1. Sn(tBu)(NMe2)3 adsorbed on α-cristobalite SiO2(101) with 4.9 single silanols per nm², coverage 0.61 per nm², intact: r²SCAN+rVV10 Bader net charge on the adsorbed molecule or its fragments 0.18 e, shift in the local vacuum level above the surface upon adsorption -0.83 eV
2. gas-phase dissociation SeMe2⁺ → SeMe⁺ + CH3: ωB97M-V//ωB97X-D3(BJ) (remark: not checked against measurements) energy of dissociation at 0 K 3.22 eV
3. interstitial O in a stack of monoclinic HfO2(010) between Mo(110) electrodes, 1.4 Å from the electrode's outer plane at interface 2, 9.4×10¹³ per cm²: r2SCAN meta-GGA (remark: one site in one model) number of electrons transferred from the defect to the electrode (Bader) -0.86, O–Hf bond length, the shortest bond of the O atom 2.15 Å, Q_Bader(O) -1.33 e
4. hexagonal gallium nitride, missing gallium atom paired with a missing nitrogen atom, net spin 0 μB at charge 0 and 1 μB at charge -1: DD-r²SCAN (remark: a lower electronic state was found; such barriers missed their lab check, and real ones can be far lower) activation barrier for capture of an electron at charge 0, Marcus model 0.02 eV, Marcus barrier for hole capture in charge state -1 0.00 eV
5. OH-covered Cu₂O(100) (5.6 bridging OH per nm²), a model for native Cu oxide, reaction RuCp2 → C10H9Ru* + H* (by C-H scission; RuCp2 = bis(cyclopentadienyl)ruthenium), 1.43 nm² cell: HSE06-D3(BJ)//r²SCAN+rVV10 (remark: r2SCAN+rVV10 missed its lab check on barriers; a higher saddle may lie on the way) transition-state energy relative to the adsorbed state 1.92 eV, transition-state energy referenced to the reactants at infinite separation 0.98 eV
6. TS2 structure on the Ge–Sn cleavage pathway of GeF₃-SnH₃ (a molecular model of GeSn) reacting with HF in water, 3 further explicit waters, etchant at 1 mol/L, associative path; at this point: Ge-F forms and H transfer: B3LYP-D4/C-PCM Ge(central)–Sn(leaving) bond length 2.630 Å, abs(ν_imag) 154 cm⁻¹, forming Ge–F bond distance 2.162 Å, ∠(incoming group···central atom–leaving group) 176 °
7. electron-impact ion-pair formation from gas-phase Al(OH)₂ yielding Al(OH)⁺ and OH⁻: ωB97M-V//ωB97X-D3(BJ) (remark: not checked against measurements) thermodynamic threshold energy at 0 K 10.52 eV
8. pristine Mo(110), reaction [O]* + MoCl5 → Cl* + [O]MoCl4 at a full inhibitor layer of CF3COOH (bound by CF3COOH → C2OF3* + O* + ½ H2; 3.9 per nm²), 1.54 nm² cell: rev-vdW-DF2//r²SCAN+rVV10 (remark: not checked against measurements) transition-state energy referenced to the reactants at infinite separation 0.01 eV, transition-state energy relative to the adsorbed state 0.57 eV, ΔE_rxn (separated reactants → adsorbed products) -0.12 eV, reaction energy including product desorption, relative to the separated reactants 0.34 eV
9. amorphous Si3N4 with 4.3 NH2 and 4.3 NH per nm², full inhibitor layer of chlorotrimethylsilane (bound by SiMe3Cl + H* → SiC3H9* + HCl), 1.16 nm² cell, 2.6 molecules per nm²: optB88-vdW//r²SCAN+rVV10 (remark: r2SCAN+rVV10 missed its lab check on layers' densities and losses; one patch of a glass that a learned potential made; the full layer is unfavourable at 200 °C and 100 Pa; the slab has a lower form; this layer may not form) mean ΔE_rxn per molecule 0.16 eV, ΔE for re-adding the most weakly bound molecule to the layer 0.43 eV
10. Ruddlesden-Popper phase Sr₃Ti₂O₇, (001) film at +1% biaxial strain, space group I4/mmm: DFT-LDA (remark: not checked against measurements; its symmetry isn't settled) theoretical energy gap 1.85 eV
11. *CH₃CH(CH₃)OH → *CH₃C(CH₃)OH + *H on Ir(111) predosed with fluorine to 11.6 atoms nm⁻², 1.03 nm² cell: harmonic transition-state theory on RPBE//rev-vdW-DF2 (remark: the barrier may be too low, as DFT didn't follow the whole path; may be too fast, as any rise to the separated fragments isn't counted) base-10 logarithm of the forward reaction rate constant in s⁻¹ at 200 °C 7.6, base-10 logarithm of the forward reaction rate constant in s⁻¹ at 300 °C 8.6, base-10 logarithm of the forward reaction rate constant in s⁻¹ at 400 °C 9.3
12. beta-gallium oxide (space group C2/m), oxygen interstitial paired with an oxygen interstitial, charge +1, spin 1/2, about C1 symmetry, nucleus: Ga with 4 O at 1.79 to 2.03 Å, 2.41 Å from the atom with the most spin: r²SCAN on HSE06 geometries (remark: this charge is never the stable one; the isotropic part lacks core polarization; in a test radical the isotropic part was over 25% off the all-electron value) ⁶⁹Ga isotropic hyperfine coupling -10.2 MHz, b(⁶⁹Ga) (axial hf term, A∥ = a + 2b) 1.13 MHz
13. gas-phase reaction Nb(NtBu)(OiPr)3 → Nb(NtBu)(OH)(OiPr)2 + propene: ωB97M(2)//PBE0-D3(BJ) (remark: not checked against measurements) heat of reaction at 298 K (ΔH, negative if exothermic) 79.1 kJ mol⁻¹
14. wurtzite AlN (space group P63mc), Fe on Al's site, neutral, 5 unpaired electrons, 1e20 defects/cm³, averaged over directions: PBEsol (partly with r²SCAN force constants) + T-matrix and Boltzmann transport (remark: the same calculation in r2SCAN missed its lab check; leaves out scattering by the defect's spin or reorientation) reduction in lattice thermal conductivity at room temperature 43 %, extra thermal resistivity at room temperature 2.4 m K/kW
15. the gas-phase dissociative ionization e⁻ + OsMe → Os + CH3⁺ + 2 e⁻: ωB97M-V//ωB97X-D3(BJ) (remark: not checked against measurements) thermodynamic threshold energy at 0 K 12.16 eV
16. gas-phase protolysis MoCp(CO)2(NO) + N2H4 → Mo(NH2NH)(CO)2(NO) + CpH: transition-state theory with Eckart tunneling on ωB97M-V//ωB97X-D3(BJ) (remark: this method missed its lab check on rates) log10(k_∞/cm³ molecule⁻¹ s⁻¹) at 100 °C -33.5, log10(k_∞/cm³ molecule⁻¹ s⁻¹) at 200 °C -29.6, log10(k_∞/cm³ molecule⁻¹ s⁻¹) at 300 °C -27.1, log10(k_∞/cm³ molecule⁻¹ s⁻¹) at 400 °C -25.3
17. carbon-doped InP (F-43m) with a dopant concentration of 6.1×10²⁰ atoms/cm³ (3.12% of the phosphorus replaced), periodic array of neutral dopants, at the undoped r2SCAN+rVV10 lattice: r2SCAN meta-GGA (remark: not checked against measurements) spin-orbit-induced change in the band-filling energy E_v − E_F of the undoped host at equivalent rigid-band hole doping 0.028 eV
18. amorphous indium gallium zinc oxide with an atomic ratio of In:Ga:Zn = 5:1:6, Zn atom (bonded to 5 O; to 4 O without the defect; 2.36 Å from the defect) at interstitial H (charge -1; as a hydroxyl; nearest metals Zn at 2.3 Å, Zn at 2.4 Å, Zn at 2.8 Å, Zn at 2.8 Å and In at 2.8 Å): HSE06 on r²SCAN geometries (remark: such values missed their lab check; a learned potential made the glass; it may ionize in a larger cell; metals trap two of the electrons, and in HSE06 such forms are almost never as stable as charge +1; includes a lasting rearrangement of the glass) ⁶⁷Zn C_Q -10.2 MHz
19. the aqueous cleavage of the Si-O bond of Si(OSiH3)3-OH (a cluster model of SiO2) by HF with H3PO4, 3 further explicit waters, etchant at 1 mol/L, its parts already together, associative path: LC-ωPBE-D3(BJ)/SMD//B3LYP-D4 (remark: this method missed its lab check) Gibbs free energy of the reactant complex relative to the separated reactants at 25 °C 16.4 kJ mol⁻¹, relative Gibbs energy of TS1 (Si-F bond forming and H transfer, 25 °C, separated reactants taken as zero) 55.6 kJ mol⁻¹, Gibbs energy change from the separated reactants to the first intermediate (adduct) at 25 °C 48.8 kJ mol⁻¹, ΔG of the second intermediate vs. separated reactants (adduct, 25 °C) 42.0 kJ mol⁻¹, Gibbs free energy of the third intermediate (adduct) relative to the separated reactants at 25 °C 36.6 kJ mol⁻¹, free energy of the Si–O bond-breaking transition state TS4 relative to the isolated reactants at 25 °C 42.1 kJ mol⁻¹
20. gaseous Mo(NMe2)2, name: bis(dimethylamido)molybdenum: ωB97X-D3(BJ) centre-to-ligand Mo–N distance 1.968 Å, ∠N–Mo–N 140 °
21. fluorite-type PtSn₂: r²SCAN + Boltzmann transport with electron-phonon scattering (remark: this method missed its lab check) electron-phonon resistivity ρ_e-ph at T = 295 K 11.6 μΩ-cm, λ_mfp at 295 K, from ρλ/ρ_e-ph 12.6 nm
22. adsorbed CH₂CHC on the Mo–Si-terminated t-MoSi₂(110) surface (t = tetragonal): optB88-vdW//rev-vdW-DF2 (remark: the same calculation in rev-vdW-DF2 missed its lab check) formation energy w.r.t. CH₄(g) + H₂(g) 2.41 eV
23. amorphous indium gallium zinc oxide with an atomic ratio of In:Ga:Zn = 1:2:1, In atom (bonded to 5 O; 3.67 Å from the defect) at an O vacancy (charge +2; the missing O was bonded to 1 Ga and 3 Zn; nearest metals Zn at 2.2 Å, Zn at 2.4 Å, Ga at 2.7 Å, Zn at 2.9 Å and In at 3.5 Å): r2SCAN meta-GGA (remark: such values missed their lab check, which had only other elements; a learned potential made the glass) indium-115 quadrupolar coupling C_Q -134 MHz, quadrupolar asymmetry parameter η_Q 0.65
24. pristine MgO(100), C atom (bonded to 2 H, N and C; one of 4 alike) of intact adsorbed Zr(NEtMe)4, coverage 0.71 per nm²: HSE06 ΔSCF on r²SCAN+rVV10 geometries (remark: its lab check passed, but had no case like this) E_B(C 1s) (adsorbate-free surface E_vac = 0, calibrated to one experimental line) 290.13 eV